At the GFN1-xTB (tight binding) level, In5P2As2Sb [R3m] shows a volume of 28.5 Å³/atom. At the r²SCAN level, Zn2AlO4 [I4/mmm] shows a volume of 9.9 Å³/atom. At the DFT-LDA level, C6HI2N3O6 [C2] (remark: doubtful) shows a hole mass (harmonic mean over directions) of 3.097 m_e. At the HSEsol level, Na2NiO2 [Immm] (biaxially strained by -1.5% in the (100) plane) shows a calculated band gap of 3.39 eV. According to r²SCAN, HfTi3Ge4 [Pmmm] (+3.38% shear, axes [100] and [010]) has a density of states within about 0.2 eV of the Fermi level of 0.432 states/eV per atom, an energy relative to the unstrained cell of 1.659 meV/atom and a shear stress of 1.005 GPa. At the HSE06+D3(BJ) level, In3GaSe3S [R3m] (+3.6% shear strain between [11-20] and [0001]) shows a calculated band gap of 1.28 eV. According to HSE06+BSE, LaY3Hf4O14 [R-3m] has a refractive index at 589 nm with excitons of 2.092. According to MACE-MPA-0 (machine-learned potential), Y3CoTe [P21/m] (+1.5% shear, axes [010] and [100]) has an energy relative to the unstrained cell of 0.578 meV/atom and a shear stress of 0.473 GPa. At the r²SCAN level, MnOs6Ga [P-6m2] (lattice parameters set to MnNi6Ga values) shows a mean distance to the nearest neighbour of 2.472 Å and a mean distance from the Os site to its 12 nearest neighbours of 2.512 Å. According to revTPSS, ZrHf3Si3Ge [Pm] has a density of states within about 0.2 eV of the Fermi level of 0.278 states/eV per atom. At the GGA-PBEsol level, ZrMoWO8 [Cm] (+0.75% uniaxial deformation along [010]) shows a lattice constant a of 9.689 Å, a lattice constant b of 6.064 Å, a lattice constant c of 6.292 Å, a density of 4.537 g/cm³, a mean distance to the nearest neighbour of 1.811 Å and a shortest distance from O to its first shell of neighbours of 1.760 Å. At the GGA-PBEsol level, BAl3P3As [P3m1] shows a bulk modulus of 90 GPa. At the r²SCAN level, RbNaLiNiO2 [I-4m2] (lattice parameters set to KNaLiNiO2 values) shows a density of states within about 0.2 eV of the Fermi level of 0.792 states/eV per atom, a spin polarisation near the Fermi level of -100 % and a largest spin moment on one atom of 0.778 μB. At the r²SCAN level, CsCr5Se8 [C2/m] (external pressure of 1.5 GPa) shows a lattice constant a of 18.86 Å, a lattice constant b of 3.668 Å, a lattice constant c of 9.112 Å, a density of 5.573 g/cm³, a mean distance to the nearest neighbour of 2.573 Å and a shortest distance from Cr to its first shell of neighbours of 2.471 Å. At the MACE-MPA-0 (machine-learned potential) level, Zn9Ni2Au [P4/mmm] shows a volume of 13.9 Å³/atom. At the PET-OMAD-S (machine-learned potential) level, PbZnS2 [I-42d] shows an elastic constant C11 of 115.6 GPa, an elastic constant C12 of 62.86 GPa, an elastic constant C13 of 40.95 GPa, an elastic constant C33 of 23.95 GPa and an elastic constant C44 of 11.38 GPa. At the HSE level, Cu5Hg [Cmmm] shows a density of states within about 0.2 eV of the Fermi level of 0.220 states/eV per atom, a shear modulus (Hill average) of 33.21 GPa, a Young's modulus (Hill average) of 90.87 GPa, a Poisson's ratio (Hill average) of 0.368, a longitudinal speed of sound in a polycrystal of 3.872 km/s and a transverse speed of sound in a polycrystal of 1.768 km/s. According to r²SCAN+D3(BJ), InAl5P2As4 [P3m1] (-1.5% biaxial (0001) strain at constant perpendicular cell length) has a hole mass (harmonic mean over directions) of 0.314 m_e and a median energy of the optical transitions of 4.961 eV. According to MGGAC, C4H6Cl10Si4 [P-1] has a calculated band gap of 6.52 eV. According to HSE, Ruddlesden-Popper Sr2SnO4 [I4/mmm] (-2% uniaxial strain along [110]) has a lattice constant a of 4.032 Å, a lattice constant c of 12.67 Å, a density of 5.772 g/cm³, a mean distance to the nearest neighbour of 2.143 Å, a shortest distance from Sn to its first shell of neighbours of 2.016 Å and a longest distance from Sn to its first shell of neighbours of 2.065 Å. In the lab, unstrained Sr2SnO4 (K2MgF4 type, I4/mmm) shows a = 4.037, c = 12.53 Å. According to GGA-PBEsol, SnZn2SeS2 [C2/m] has an energy of formation of -0.38 eV/atom. According to rVV10, C5H3Cl2HgI2As [C2/c] has a calculated smallest direct gap of 1.664 eV. According to SCAN, V3GaO8 [Cm] (nonmagnetic calculation) (remark: doubtful: it includes the strain energy of another functional's geometry) has an energy relative to the ferromagnetic start of 171.3 meV per V atom. According to optB86b-vdW, NiSi [Pmmn] has a density of states within about 0.2 eV of the Fermi level of 0.288 states/eV per atom and a mean Fermi velocity of 5.872 10⁵ m/s. According to WC, a sheet of Sn2SSe (+0.75% biaxial strain in its plane) has an ionization energy of 4.41 eV. According to HSE, CsLaSTe [R3m] (biaxially strained by -3.6% in the (0001) plane) has a calculated band gap of 1.96 eV. According to GGA-PBEsol, PtPdCu3 [Imm2] (lattice parameters set to PtPdNi3 values) has a mean distance to the nearest neighbour of 2.491 Å and a mean distance from the Cu site to its 12 nearest neighbours of 2.568 Å. According to SOGGA11, Al5InNP3As2 [Pm] has a shear modulus (Hill average) of 35.80 GPa, a Young's modulus (Hill average) of 94.15 GPa, a Poisson's ratio (Hill average) of 0.315, a Vickers hardness (empirical estimate) of 5.406 GPa, a longitudinal speed of sound in a polycrystal of 6.156 km/s and a transverse speed of sound in a polycrystal of 3.199 km/s. According to MACE-MPA-0 (machine-learned potential), Cr7Si [I4/mmm] has an elastic constant C44 of 101.9 GPa, a Poisson's ratio (Hill average) of 0.286, a longitudinal speed of sound in a polycrystal of 7.083 km/s, a transverse speed of sound in a polycrystal of 3.880 km/s and an elastic Debye temperature of 569.5 K. According to r²SCAN, SrCaPd2Al4Si2 [C2] (+2.4% biaxial strain in the (100) plane, other dimensions held) has a density of states within about 0.2 eV of the Fermi level of 0.273 states/eV per atom, an energy relative to the unstrained cell of 13.35 meV/atom and a mean in-plane stress, positive in tension of 4.364 GPa. According to GGA-PBEsol, Na2Ge2Se5 [P21/c] (remark: doubtful) has a hole mass (harmonic mean over directions) of 2.756 m_e. At the GW (G0W0 from PBEsol) level, Mg8SSe7 [P3m1] (biaxially strained by -4.5% in the (0001) plane) shows a calculated band gap of 3.92 eV.